First-principles data

URe2 (P63/mmc), +2% uniaxial strain along [0001] by MACE-MPA-0 (machine-learned potential) => E_strain 4.575 meV/atom, axial stress under uniaxial loading (tensile positive) 3.962 GPa
Rb2AgTlF6 (C2/m, no. 12), ε = +2% along [100], all other strain components zero by r²SCAN => E_strain 0.847 meV/atom, axial stress under uniaxial loading (tensile positive) 1.209 GPa
CdI2-type SiS2 (P-3m1, no. 164), +2.25% shear, axes [0001] and [11-20] by r2SCAN+D3(BJ) => E_strain 0.298 meV/atom, shear stress 0.234 GPa
HfTa2C (Cmmm), +3% uniaxial strain along [100], other dimensions held by PET-MAD-S 1.6 (machine-learned potential) => E_strain 12.63 meV/atom, axial stress under uniaxial loading (tensile positive) 8.168 GPa
Pt6GaGe (I-42m, no. 121), ε_biax = +1.6% in the (001) plane, all other strains zero by PET-OMat-S (machine-learned potential) => E_strain 10.26 meV/atom, mean in-plane stress (negative in compression) 6.312 GPa
ZrHfSe2Te2 (P2/m), +3% uniaxial strain along [100] by rVV10 => E_strain 2.728 meV/atom, axial stress under uniaxial loading (tensile positive) 0.941 GPa
Mo4Rh8Co3Ni (Cm), -1% biaxial strain in the (010) plane by r²SCAN (remark: doubtful) => E_strain 4.347 meV/atom, mean in-plane stress (negative in compression) -5.391 GPa
Ga4SbBi3 (R3m, no. 160), +2.25% shear, axes [1-100] and [0001] by PET-OMat-S (machine-learned potential) => E_strain 0.911 meV/atom, shear stress 0.402 GPa
Cr2NiAu (P4/mmm, no. 123), ε = +2.4% along [110], all other strain components zero by PET-OMat-S (machine-learned potential) => E_strain 8.246 meV/atom, axial stress under uniaxial loading (tensile positive) 7.973 GPa
L12 TiCo3 (Pm-3m), +1.5% biaxial strain in the (110) plane by MEAM (force field) => E_strain 5.668 meV/atom, mean in-plane stress (negative in compression) 5.079 GPa
brownmillerite-type Sr2In2O5, biaxial ε∥ = +0.8%, (100) plane by r²SCAN => E_strain 0.876 meV/atom, mean in-plane stress (negative in compression) 1.290 GPa
RuNi2Pt2Pd (P4/mmm, no. 123), biaxial ε∥ = -1%, (001) plane by PET-OMat-S (machine-learned potential) => E_strain 2.239 meV/atom, mean in-plane stress (negative in compression) -2.681 GPa
GaSc2N3 (Cmcm, no. 63), biaxial ε∥ = +1.5%, (100) plane by PET-OMAD-S+D3(BJ) (machine-learned potential) => E_strain 4.434 meV/atom, mean in-plane stress (negative in compression) 3.869 GPa
LiMgFeO3 (Imm2, no. 44), uniaxial strain ∥ [001]: -1.5% by PET-OMat-S (machine-learned potential) => E_strain 1.415 meV/atom, axial stress under uniaxial loading (tensile positive) -3.177 GPa
Mo3GeSi5 (I4mm, no. 107), biaxial ε∥ = -1%, (110) plane by PET-OMAD-S (machine-learned potential) => E_strain 4.222 meV/atom, mean in-plane stress (negative in compression) -5.162 GPa
Ni6CuAgGa4 (I4/mmm, no. 139), biaxial ε∥ = +1%, (100) plane by PET-MAD-S 1.6 (machine-learned potential) => E_strain 2.000 meV/atom, mean in-plane stress (negative in compression) 2.613 GPa
Ba4Au2BiP (Pmmm, no. 47), +1.12% shear, axes [001] and [010] by PBEsol => E_strain 0.246 meV/atom, shear stress 0.217 GPa
rock-salt SnTe (Fm-3m), -1.6% uniaxial strain along [001] by AM05 => E_strain 3.436 meV/atom, axial stress under uniaxial loading (tensile positive) -2.262 GPa
La2SnBr2 (R-3m, no. 166), biaxial ε∥ = -2%, (0001) plane by PET-OMat-S+D3(BJ) (machine-learned potential) => E_strain 3.973 meV/atom, mean in-plane stress (negative in compression) -0.906 GPa
Mo2W2S7Te (P3m1), +1.6% uniaxial strain along [11-20] by rev-vdW-DF2 => E_strain 2.901 meV/atom, axial stress under uniaxial loading (tensile positive) 3.077 GPa
K4Na2SbBi (P-6m2, no. 187), uniaxial strain ∥ [1-100]: -3.6% by r²SCAN => E_strain 5.039 meV/atom, axial stress under uniaxial loading (tensile positive) -1.182 GPa
AlB2-type TiB2 (P6/mmm), +3.6% uniaxial strain along [11-20] by PET-OMat-S (machine-learned potential) => E_strain 19.51 meV/atom, axial stress under uniaxial loading (tensile positive) 19.93 GPa
Ba6SnO8 (Fm-3m, no. 225), ε_biax = +3% in the (001) plane, all other strains zero by PET-MAD-S 1.6 (machine-learned potential) => E_strain 19.87 meV/atom, mean in-plane stress (negative in compression) 4.699 GPa
C5H4F2OS2 (C2/c, no. 15), biaxial ε∥ = +1%, (100) plane by r2SCAN+D3(BJ) => E_strain 0.217 meV/atom, mean in-plane stress (negative in compression) 0.262 GPa
RhCo7 (Fm-3m, no. 225), biaxial ε∥ = +4.5%, (001) plane by PET-OMat-S (machine-learned potential) => E_strain 24.83 meV/atom, mean in-plane stress (negative in compression) 7.069 GPa
PtNi6Au (P4/mmm, no. 123), biaxial ε∥ = -0.75%, (001) plane by EAM (force field) => E_strain 0.752 meV/atom, mean in-plane stress (negative in compression) -1.386 GPa
thortveitite-type In2Ge2O7 (C2/m, no. 12), biaxial ε∥ = -1.2%, (100) plane by LDA => E_strain 2.036 meV/atom, mean in-plane stress (negative in compression) -1.896 GPa
EuFCl (P4/nmm, no. 129), uniaxial strain ∥ [001]: -1% by MACE-MPA-0 (machine-learned potential) => E_strain 0.374 meV/atom, axial stress under uniaxial loading (tensile positive) -0.636 GPa
monoclinic Ba2BiTaO6, uniaxial strain ∥ [010]: -3% by r²SCAN => E_strain 7.616 meV/atom, axial stress under uniaxial loading (tensile positive) -4.986 GPa
Sc8BiSbTe6 (Fmm2, no. 42), ε = +2% along [010], all other strain components zero by SevenNet-0 (machine-learned potential) => E_strain 3.535 meV/atom, axial stress under uniaxial loading (tensile positive) 2.134 GPa
SrLaAgSe3 (C2/m), -1.5% biaxial strain in the (010) plane by r²SCAN => E_strain 3.545 meV/atom, mean in-plane stress (negative in compression) -1.314 GPa
CdSiN2 (I-42d, no. 122), biaxial ε∥ = +2.4%, (001) plane by PET-MAD-S 1.6 (machine-learned potential) => E_strain 9.168 meV/atom, mean in-plane stress (negative in compression) 5.039 GPa